DFT results

We ran constrained RPA (on r2SCAN's bands without spin) on triclinic VSi2O6 (P-1) (bands: r2scan) and found that its repulsion U in the frontier d bands by constrained RPA is 3.4 eV, its ratio U/W of the frontier d bands by constrained RPA is 6.65 and its ratio of the cost of moving an electron between two ions to its orbitals' spread by hopping is 5.34.